Simulation summary

Ba6Nb5S17 in P1 by r2SCAN+rVV10 shifted to the HSE06 gap => RI at 589 nm (vibration direction 44° from b) 2.78, refractive index at 589 nm in a direction 48° from the a axis 3.42, RI at 589 nm (vibration direction 47° from b) 3.74
Tl3CeU2Se6 in C2/m by r2SCAN+rVV10 shifted to the HSE06 gap => refractive index at 589 nm in a direction 12° from the a axis 2.25, RI at 589 nm (vibration direction 12° from b) 2.50, n(589 nm, E ⊥ ab) 3.01
CsLi2ScI6 in #148 by r2SCAN shifted to the HSE06 gap + spin-orbit coupling => refractive index at 589 nm (E ⊥ c) 1.98, n (E ∥ c, λ = 589 nm) 1.94
Au2SeCl2 in P-1 by r2SCAN+rVV10 shifted to the HSE06 gap => refractive index at 589 nm in a direction 41° from the a axis 3.06, RI at 589 nm (vibration direction 33° from b) 2.27, n(589 nm) at 36° from c 2.91
YHSe in #187 by r2SCAN shifted to the HSE06 gap => refractive index at 589 nm (E ⊥ c) 2.92, n (E ∥ c, λ = 589 nm) 2.93
NaOsO2F2 in #14 by r2SCAN shifted to the HSE06 gap => refractive index at 589 nm normal to the bc plane 2.44, refractive index nb at 589 nm 3.43, n (E ∥ c, λ = 589 nm) 4.79
NaVP2S6 in #43 by r2SCAN shifted to the HSE06 gap => na(589 nm) 2.20, refractive index nb at 589 nm 2.28, n (E ∥ c, λ = 589 nm) 2.42
C7H5CuN6S in #14 by r2SCAN+rVV10 shifted to the HSE06 gap => n(589 nm) at 43° from c 1.68, refractive index nb at 589 nm 2.31, refractive index at 589 nm in a direction 30° from the a axis 2.39
GaIrS in Pmn21 by r2SCAN shifted to the HSE06 gap + spin-orbit coupling => na(589 nm) 4.71, refractive index nb at 589 nm 4.54, n (E ∥ c, λ = 589 nm) 4.53
KPdCr2O8 in #147 by r2SCAN shifted to the HSE06 gap => refractive index at 589 nm (E ⊥ c) 2.25, n (E ∥ c, λ = 589 nm) 2.45
Rb4CdSb2 in #166 by r2SCAN+rVV10 shifted to the HSE06 gap => refractive index at 589 nm (E ⊥ c) 2.58, n (E ∥ c, λ = 589 nm) 3.94
HoB6O9(OH)3 in #161 by r2SCAN shifted to the HSE06 gap => refractive index at 589 nm (E ⊥ c) 1.59, n (E ∥ c, λ = 589 nm) 1.62